When ScRhIrZn (Pmmm) is calculated with r2SCAN, the single-crystal elastic constant C44 is 75.8 GPa, the single-crystal elastic constant C55 is 94.8 GPa and the single-crystal elastic constant C66 is 91.7 GPa.

We ran r2SCAN on Ba$_3$IrAu intermetallic (#11) and found that its single-crystal elastic constant C46 is 1.4 GPa.